wurtzite ZnO, copper replacing zinc neighboring an oxygen-site vacancy (Cu_Zn–V_O), charge -1, atom: Zn with 4 O at 1.95 to 1.99 Å, 3.2 Å from the defect by PBEsol ΔSCF on r²SCAN geometries (remark: such values missed their lab check, which had only other elements) → Zn 2p BE shift vs. pristine crystal -0.46 eV
amorphous multicomponent oxide with In, Ga and Zn cations in a mole ratio of 4:2:3, metal with a share of the trapped electrons at an O vacancy holding one H (charge -1; with two electrons trapped on metals) by LAK ΔSCF on r²SCAN geometries (remark: not checked against measurements; a learned potential made the glass; without the cell's charged background, about 0.2 eV higher per unit of positive charge; most sites may ionize in a larger cell; most sites are probably less stable than at charge +1) → average Zn 2p binding energy shift for 4 sites occupied by Zn, with respect to the Zn average in the defect-free film -0.18 eV, lowest Zn 2p binding energy shift among 4 Zn sites with respect to the Zn average in the defect-free film -0.39 eV, Zn 2p core-level binding energy shift relative to the Zn average in the defect-free film (maximum over 4 sites where the atom is Zn) 0.12 eV
amorphous multicomponent oxide with In, Ga and Zn cations in a mole ratio of 1:2:1, Zn atom (neighbours O at 1.96, 2.00 and 2.00 Å; H at 1.64 Å; nearest metal Zn at 2.89 Å; 1.64 Å from the defect) at an O vacancy holding two H (charge 0; as two H on metals; the missing O was bonded to 1 Ga and 3 Zn; nearest metals Zn at 1.7 Å, Zn at 1.9 Å, Zn at 1.9 Å, Ga at 2.4 Å and In at 3.5 Å) by HSE06 ΔSCF on r²SCAN geometries (remark: not checked against measurements; a learned potential made the glass; includes a lasting rearrangement of the glass) → Zn 2p core-level binding energy shift relative to the Zn average in the defect-free film 0.47 eV
amorphous multicomponent oxide with In, Ga and Zn cations in a mole ratio of 2:1:2, Zn atom (neighbours O at 1.90, 1.97, 2.03 and 2.07 Å; nearest metal In at 3.02 Å), defect-free, melt-quenched sample 4 by HSE06 ΔSCF on r²SCAN geometries (remark: not checked against measurements; a learned potential made the glass) → Zn 2p core-level binding energy shift relative to the Zn average in the defect-free film 0.03 eV
amorphous gallium zinc oxide with an atomic Ga:Zn ratio of 1:2, Zn atom (with a share of the trapped electrons; neighbours O at 1.98, 2.04 and 2.05 Å; nearest metal Ga at 2.38 Å; 3.55 Å from the defect) at interstitial H (charge -1; as a hydroxyl; nearest metals Zn at 2.4 Å, Ga at 2.5 Å, Zn at 2.5 Å, Zn at 2.5 Å and Ga at 3.0 Å) by LAK ΔSCF on r²SCAN geometries (remark: not checked against measurements; a learned potential made the glass; metals trap two of the electrons, and in HSE06 such forms are almost never as stable as charge +1; without the cell's charged background, about 0.2 eV higher per unit of positive charge) → Zn 2p core-level binding energy shift relative to the Zn average in the defect-free film -0.48 eV
InGaZnO4 with an amorphous structure, Zn atom (neighbours O at 1.96, 1.97, 1.97 and 2.38 Å; nearest metal In at 3.04 Å; 2.77 Å from the defect) at an O vacancy (charge +2; the missing O was bonded to 1 Ga and 2 Zn; nearest metals Zn at 2.2 Å, Ga at 2.5 Å, Zn at 2.8 Å, Ga at 3.1 Å and Ga at 3.5 Å) by r²SCAN ΔSCF (remark: not checked against measurements; a learned potential made the glass; without the cell's charged background, about 0.2 eV higher per unit of positive charge) → Zn 2p core-level binding energy shift relative to the Zn average in the defect-free film 0.56 eV
amorphous multicomponent oxide with In, Ga and Zn cations in a mole ratio of 1:3:2, Zn atom (neighbours O at 1.97, 1.97, 2.01 and 2.04 Å; nearest metal Zn at 3.02 Å; 2.65 Å from the defect) at an O vacancy (charge +2; the missing O was bonded to 1 In, 1 Ga and 1 Zn; nearest metals In at 2.2 Å, Ga at 2.5 Å, Zn at 2.7 Å, Zn at 3.0 Å and Ga at 3.8 Å) by HSE06 ΔSCF on r²SCAN geometries (remark: not checked against measurements; a learned potential made the glass; includes a lasting rearrangement of the glass; without the cell's charged background, about 0.2 eV higher per unit of positive charge) → Zn 2p core-level binding energy shift relative to the Zn average in the defect-free film -0.57 eV
amorphous gallium zinc oxide with an atomic Ga:Zn ratio of 1:5, Zn atom (neighbours O at 1.97, 2.03 and 2.30 Å; H at 1.56 Å; nearest metal Zn at 2.70 Å; 1.56 Å from the defect) at interstitial H (charge -1; as H on metal; nearest metals Zn at 1.6 Å, Zn at 2.7 Å, Zn at 2.8 Å, Zn at 3.0 Å and Zn at 3.2 Å) by HSE06 ΔSCF on r²SCAN geometries (remark: not checked against measurements; a learned potential made the glass; usually not the lowest form at this charge; includes a lasting rearrangement of the glass; without the cell's charged background, about 0.2 eV higher per unit of positive charge) → Zn 2p core-level binding energy shift relative to the Zn average in the defect-free film 0.30 eV
amorphous multicomponent oxide with In, Ga and Zn cations in a mole ratio of 2:1:3, Zn atom (with a share of the trapped electrons; neighbours O at 1.93, 2.03 and 2.17 Å; nearest metal Zn at 2.41 Å; 2.7 Å from the defect) at interstitial H (charge -1; as a hydroxyl; nearest metals Zn at 2.3 Å, Zn at 2.4 Å, Zn at 2.5 Å, In at 2.5 Å and Zn at 2.7 Å) by HSE06 ΔSCF on r²SCAN geometries (remark: not checked against measurements; a learned potential made the glass; it may ionize in a larger cell; metals trap two of the electrons, and in HSE06 such forms are almost never as stable as charge +1; includes a lasting rearrangement of the glass; without the cell's charged background, about 0.2 eV higher per unit of positive charge) → Zn 2p core-level binding energy shift relative to the Zn average in the defect-free film -0.26 eV
amorphous indium zinc oxide with an atomic In:Zn ratio of 1:3, nearest metal to an H on metal at an O vacancy holding two H (charge +2) by LAK ΔSCF on r²SCAN geometries (remark: not checked against measurements; a learned potential made the glass; without the cell's charged background, about 0.2 eV higher per unit of positive charge) → average Zn 2p binding energy shift for 4 sites occupied by Zn, with respect to the Zn average in the defect-free film 0.47 eV, lowest Zn 2p binding energy shift among 4 Zn sites with respect to the Zn average in the defect-free film 0.23 eV, Zn 2p core-level binding energy shift relative to the Zn average in the defect-free film (maximum over 4 sites where the atom is Zn) 0.91 eV
a-HfO2 on a-In3GaZn2O8, Zn atom (bonded to 3 O at 1.91 to 2.01 Å and 1 N at 2.07 Å; bonded to the added N; 1.4 Å into the amorphous In3GaZn2O8 from the interface) at N on O's site with added H (charge 0; 2.4 Å into the amorphous In3GaZn2O8 from the interface) in a stack by HSE06 ΔSCF (remark: atoms' shifts narrowly missed their lab check; one small model of the interface; a lower structure may be missing) → Zn 2p core-level shift with respect to the mean binding energy in the interior of a-In3GaZn2O8 without the defect -0.09 eV
amorphous indium zinc oxide with an atomic In:Zn ratio of 1:5, Zn atom (neighbours O at 1.94, 1.94 and 1.95 Å; H at 1.64 Å; nearest metal Zn at 2.97 Å; 1.64 Å from the defect) at interstitial H (charge -1; as H on metal; nearest metals Zn at 1.6 Å, Zn at 1.7 Å, Zn at 2.4 Å, Zn at 2.6 Å and Zn at 3.1 Å) by HSE06 ΔSCF on r²SCAN geometries (remark: not checked against measurements; a learned potential made the glass; usually not the lowest form at this charge; without the cell's charged background, about 0.2 eV higher per unit of positive charge) → Zn 2p core-level binding energy shift relative to the Zn average in the defect-free film 0.05 eV
amorphous multicomponent oxide with In, Ga and Zn cations in a mole ratio of 1:1:4, metal with a share of the trapped electrons at an O vacancy (charge 0) by r²SCAN ΔSCF (remark: not checked against measurements; a learned potential made the glass) → average Zn 2p binding energy shift for 13 sites occupied by Zn, with respect to the Zn average in the defect-free film 0.18 eV, lowest Zn 2p binding energy shift among 13 Zn sites with respect to the Zn average in the defect-free film -0.11 eV, Zn 2p core-level binding energy shift relative to the Zn average in the defect-free film (maximum over 13 sites where the atom is Zn) 0.81 eV, Zn 2p XPS BE shift variability between sites where the probed atom is Zn (1 SD, n = 13) 0.29 eV
amorphous In-Ga-Zn oxide (In:Ga:Zn = 1:1:2), Zn atom (neighbours O at 1.93, 2.00 and 2.03 Å; H at 1.66 Å; nearest metal Zn at 2.57 Å; 1.66 Å from the defect) at interstitial H (charge -1; as H on metal; nearest metals Zn at 1.7 Å, Zn at 1.8 Å, Ga at 2.2 Å, Zn at 2.9 Å and Zn at 3.1 Å) by HSE06 ΔSCF on r²SCAN geometries (remark: not checked against measurements; a learned potential made the glass; usually not the lowest form at this charge; includes a lasting rearrangement of the glass; without the cell's charged background, about 0.2 eV higher per unit of positive charge) → Zn 2p core-level binding energy shift relative to the Zn average in the defect-free film 0.24 eV
amorphous gallium zinc oxide with an atomic Ga:Zn ratio of 2:1, Zn atom (neighbours O at 1.91, 1.92, 2.01 and 2.04 Å; nearest metal Zn at 2.73 Å; 3.79 Å from the defect) at interstitial H (charge +1; as a hydroxyl; nearest metals Ga at 2.4 Å, Ga at 2.5 Å, Zn at 2.8 Å, Zn at 2.9 Å and Zn at 3.3 Å) by HSE06 ΔSCF on r²SCAN geometries (remark: not checked against measurements; a learned potential made the glass; includes a lasting rearrangement of the glass; without the cell's charged background, about 0.2 eV higher per unit of positive charge) → Zn 2p core-level binding energy shift relative to the Zn average in the defect-free film -0.06 eV
amorphous Al2O3 on amorphous InGa3Zn2O8, Zn atom (bonded to 3 O at 1.92 to 2.00 Å; 6.2 Å into the amorphous InGa3Zn2O8 from the interface) in a stack by r²SCAN ΔSCF on HSE06 geometries (remark: atoms' shifts narrowly missed their lab check; one small model of the interface) → Zn 2p binding energy shift relative to the average inside the amorphous InGa3Zn2O8 0.72 eV
amorphous indium zinc oxide with an atomic In:Zn ratio of 1:1, Zn atom (neighbours O at 1.90, 2.00, 2.03 and 2.07 Å; nearest metal In at 2.90 Å), defect-free, melt-quenched sample 4 by LAK ΔSCF on r²SCAN geometries (remark: not checked against measurements; a learned potential made the glass) → Zn 2p core-level binding energy shift relative to the Zn average in the defect-free film 0.19 eV
amorphous multicomponent oxide with In, Ga and Zn cations in a mole ratio of 2:1:1, Zn atom (neighbours O at 1.89, 1.95, 1.97 and 2.02 Å; nearest metal In at 2.99 Å), defect-free, melt-quenched sample 5 by HSE06 ΔSCF on r²SCAN geometries (remark: not checked against measurements; a learned potential made the glass) → Zn 2p core-level binding energy shift relative to the Zn average in the defect-free film 0.15 eV
tetragonal rutile SnO2, zinc replacing tin neighboring a hydrogen interstitial defect (Zn_Sn–H_i), charge -1, atom: Zn with 6 O at 1.97 to 2.35 Å, part of the defect by HSE06 ΔSCF on r²SCAN geometries (remark: such values missed their lab check, which had only other elements) → Zn 2p core-level shift with respect to Zn_Sn in the -2 charge state 0.73 eV
amorphous multicomponent oxide with In, Ga and Zn cations in a mole ratio of 5:1:3, Zn atom (neighbours O at 1.93, 1.94 and 2.02 Å; H at 1.65 Å; nearest metal Zn at 2.99 Å; 1.65 Å from the defect) at an O vacancy holding one H (charge -1; as H on metal; the missing O was bonded to 1 Ga and 2 Zn; nearest metals Zn at 2.0 Å, Zn at 2.0 Å, Ga at 2.1 Å, In at 2.6 Å and Ga at 3.3 Å) by r²SCAN ΔSCF (remark: not checked against measurements; a learned potential made the glass; metals trap two of the electrons, and in HSE06 such forms are almost never as stable as charge +1; without the cell's charged background, about 0.2 eV higher per unit of positive charge) → Zn 2p core-level binding energy shift relative to the Zn average in the defect-free film 0.18 eV
amorphous multicomponent oxide with In, Ga and Zn cations in a mole ratio of 3:1:2, Zn atom (neighbours O at 1.96, 1.97 and 1.99 Å; H at 1.70 Å; nearest metal Ga at 2.98 Å; 1.7 Å from the defect) at an O vacancy holding two H (charge +2; as one H on metal and a hydroxyl; the missing O was bonded to 1 In, 1 Ga and 2 Zn; nearest metals Zn at 1.7 Å, Ga at 2.0 Å, Zn at 2.1 Å, In at 3.0 Å and Ga at 3.4 Å) by LAK ΔSCF on r²SCAN geometries (remark: not checked against measurements; a learned potential made the glass; includes a lasting rearrangement of the glass; without the cell's charged background, about 0.2 eV higher per unit of positive charge) → Zn 2p core-level binding energy shift relative to the Zn average in the defect-free film 0.58 eV
amorphous gallium zinc oxide with an atomic Ga:Zn ratio of 1:1, Zn atom (with a share of the trapped electrons; neighbours O at 1.99, 2.00 and 2.06 Å; nearest metal Ga at 2.43 Å; 1.84 Å from the defect) at an O vacancy (charge 0; the missing O was bonded to 2 Ga and 1 Zn; nearest metals Ga at 1.4 Å, Zn at 1.8 Å, Ga at 2.1 Å, Ga at 3.3 Å and Zn at 3.3 Å) by r²SCAN ΔSCF (remark: not checked against measurements; a learned potential made the glass) → Zn 2p core-level binding energy shift relative to the Zn average in the defect-free film 0.00 eV
a-HfO2 on a-InGaZnO4, Zn atom (bonded to 4 O at 1.93 to 2.16 Å; 2.2 Å from the defect's centre; 6.8 Å into the amorphous InGaZnO4 from the interface) at an O vacancy (charge 0; 6.5 Å into the amorphous InGaZnO4 from the interface) in a stack by r²SCAN ΔSCF on HSE06 geometries (remark: atoms' shifts narrowly missed their lab check; one small model of the interface) → ΔEB(Zn 2p) relative to the same atom in the defect-free system 0.41 eV
a-Al2O3 on a-InGaZn4O7, Zn atom (bonded to 4 O at 1.96 to 2.09 Å; 6.6 Å into the amorphous InGaZn4O7 from the interface) in a stack by PBEsol ΔSCF on HSE06 geometries (remark: atoms' shifts narrowly missed their lab check; one small model of the interface) → Zn 2p binding energy shift relative to the average inside the amorphous InGaZn4O7 -0.04 eV, Zn 2p XPS shift (initial-state part, referenced to the average peak position inside the amorphous InGaZn4O7 film) -0.05 eV, electronic relaxation contribution to the Zn 2p BE shift from the average over interior zinc atoms of the amorphous InGaZn4O7 0.01 eV